Computed values

diamond cubic Si, complex of a substitutional Au impurity and a substitutional Ge impurity, charge +1, spin 1, about Cs symmetry, nucleus: Au with 3 Si at 2.43 Å and 1 Ge at 2.57 Å, part of the defect and with the most spin by PBEsol on HSE06 geometries (remark: transition-metal guests' couplings missed their lab check; the ground state is unsure; the orbital term is left out, and may be large) → ¹⁹⁷Au Fermi contact term a_iso -14.9 MHz, gold-197 anisotropic hf parameter b (A∥ = a + 2b) -7.78 MHz
diamond-cubic Ge in Fd-3m, no. 227, substitutional Au impurity, at the measured lattice, charge 0, spin 1/2, about Cs symmetry, nucleus: Au with 4 Ge at 2.42 to 2.48 Å, part of the defect, 2.48 Å from the atom with the most spin by HSE06 (remark: transition-metal guests' couplings missed their lab check; sensitive to the k-mesh; rough, as it's sensitive to the k-mesh; the orbital term is left out, and may be large) → ¹⁹⁷Au Fermi contact term a_iso -30.7 MHz, gold-197 anisotropic hf parameter b (A∥ = a + 2b) 13.6 MHz